{"formula": "cotunnite (PbCl2)", "sg": "Pnma", "case": "neutral Cl-site vacancy (4-fold site), Cl-rich limit, 24-atom supercell", "xc": "DFT (PBEsol)", "ΔEf [eV]": 3.13}
{"formula": "GaAl3O6", "sg": "R3", "case": "neutral Al-site vacancy (site 1 of 3), supercell size: 40 atoms, reference: pure elements", "xc": "DFT (PBEsol)", "remark": "doubtful", "ΔEf [eV]": 12.23}
{"formula": "InAlN2", "sg": "P3m1", "case": "neutral interstitial Li atom, supercell size: 36 atoms, reference: pure elements", "xc": "PBE+D3(BJ)", "remark": "doubtful: it includes the strain energy of another functional's geometry", "ΔEf [eV]": 0.86}
{"formula": "GeSiO4", "sg": "C2", "case": "neutral Si-site vacancy, supercell size: 36 atoms, reference: pure elements", "xc": "DFT (PBEsol)", "ΔEf [eV]": 14.50}
{"formula": "MgAl2", "sg": "P-3m1", "case": "neutral Al-site vacancy, Al-rich limit, 27-atom supercell", "xc": "DFT (PBE)", "remark": "doubtful: it includes the strain energy of another functional's geometry", "ΔEf [eV]": 0.76}
{"formula": "Hf3ZrO8", "sg": "I-42m", "case": "neutral Hf vacancy (site 2 of 2), 24-atom cell, from the pure elements", "xc": "LAK", "remark": "doubtful: it includes the strain energy of another functional's geometry", "ΔEf [eV]": 17.29}
{"formula": "In3Ga2PAs4", "sg": "Cm", "case": "neutral As-site vacancy (next to 3 Ga and 1 In), supercell size: 30 atoms, reference: pure elements", "xc": "DFT (PBEsol)", "ΔEf [eV]": 2.86}
{"formula": "2H-WS2", "sg": "P6_3/mmc", "case": "neutral S self-interstitial, S-rich limit, 24-atom supercell", "xc": "rev-vdW-DF2", "ΔEf [eV]": 2.82}
{"formula": "Ge3Si3N8", "sg": "R3", "case": "neutral Ge-site vacancy, supercell size: 28 atoms, reference: pure elements", "xc": "DFT (PBEsol)", "ΔEf [eV]": 8.53}
{"formula": "Sc5InN6", "sg": "P2/m", "case": "neutral N-site vacancy (site 3 of 4), supercell size: 24 atoms, reference: pure elements", "xc": "PET-OMat-S (machine-learned potential)", "ΔEf [eV]": 3.91}
{"formula": "Cd5HgS6", "sg": "P3m1", "case": "neutral Cd-site vacancy (site 3 of 5), supercell size: 36 atoms, reference: pure elements", "xc": "PET-MAD-S 1.6 (machine-learned potential)", "ΔEf [eV]": 4.10}
{"formula": "BaHfS3", "sg": "I4/mcm", "case": "neutral S vacancy (6-fold site), 30-atom cell, from the pure elements", "xc": "r2SCAN meta-GGA", "ΔEf [eV]": 3.91}
{"formula": "Na4Cl3Br", "sg": "Immm", "case": "neutral Br-site vacancy, in-plane strain: -0.75% biaxial, plane: (100), cell size: 32 atoms, μi = μi(pure element)", "xc": "MACE-MPA-0 (machine-learned potential)", "ΔEf [eV]": 3.35}
{"formula": "Ga2Al2SbPAs2", "sg": "Fmm2", "case": "neutral P vacancy, 32-atom cell, from the pure elements", "xc": "DFT (PBEsol)", "remark": "doubtful", "ΔEf [eV]": 3.21}
{"formula": "Ta2Nb2AsP3", "sg": "Cm", "case": "neutral Ta-site vacancy (next to 6 P), supercell size: 24 atoms, reference: pure elements", "xc": "DFT (PBE)", "ΔEf [eV]": 4.14}
{"formula": "PtPd2", "sg": "I4/mmm", "case": "neutral Pt-site vacancy, Pt-rich limit, 27-atom supercell", "xc": "DFT (PBE)", "ΔEf [eV]": 1.22}
{"formula": "SiCO4", "sg": "C222_1", "case": "neutral O self-interstitial, supercell size: 24 atoms, reference: pure elements", "xc": "DFT (PBE)", "ΔEf [eV]": 2.15}
{"formula": "TaMoN2", "sg": "P-3m1", "case": "neutral N-site vacancy (site 2 of 2), supercell size: 32 atoms, reference: pure elements", "xc": "PET-OMat-S (machine-learned potential)", "ΔEf [eV]": 2.35}
{"formula": "WMoSe3Te", "sg": "P3m1", "case": "neutral Se vacancy (site 1 of 3), 24-atom cell, from the pure elements", "xc": "PET-OMat-S+D3(BJ) (machine-learned potential)", "ΔEf [eV]": 3.61}
{"formula": "ilmenite-type LiTaO3", "case": "neutral Li-site vacancy, supercell size: 40 atoms, reference: pure elements", "xc": "MACE-MPA-0 (machine-learned potential)", "ΔEf [eV]": 4.13}
{"formula": "Nb2CAs MAX phase", "case": "neutral As-site vacancy, supercell size: 32 atoms, reference: pure elements", "xc": "PET-OMat-S (machine-learned potential)", "ΔEf [eV]": 1.81}
{"formula": "Ge2SbAlTe5", "sg": "P3m1", "case": "neutral interstitial Li atom, supercell size: 36 atoms, reference: pure elements", "xc": "rVV10", "ΔEf [eV]": -0.86}
{"formula": "SnSi7C8", "sg": "Cm", "case": "neutral Si vacancy (site 5 of 7), 32-atom cell, from the pure elements", "xc": "PET-OMAD-S+D3(BJ) (machine-learned potential)", "ΔEf [eV]": 7.63}
{"formula": "In3AlP2Sb2", "sg": "R3m", "case": "neutral In vacancy (next to 1 P and 3 Sb), 32-atom cell, from the pure elements", "xc": "PET-OMat-S+D3(BJ) (machine-learned potential)", "ΔEf [eV]": 0.98}